Fe5CoPd4 (Pmmm) by DFT (PBEsol) => net spin moment 1.71 μB/atom
RhNi3 (Pm-3m) by DFT-LDA => net spin moment 0.46 μB/atom
monoclinic Cr2NbSe6 (C2/m), 2D sheet, number of layers: 2 by HISS => net spin moment 0.61 μB/atom
rhombohedral BaO6OsRhSr (R3) by LAK => net spin moment 0.30 μB/atom
monoclinic Co2Ni3Pt4 (C2/m) by HISS => net spin moment 1.01 μB/atom
monoclinic Co4Fe5Ge(100) surface (C2/m), 5.7 Å thick film by DFT (PBEsol) => net spin moment 1.90 μB/atom
Fe6PdNi5 (Cmmm), (010) surface, 10.6 Å film by DFT (PBEsol) => net spin moment 1.63 μB/atom
UCu2P2 (P-3m1), (11-20) surface, 5.8 Å film by HSE06 hybrid DFT => net spin moment 0.40 μB/atom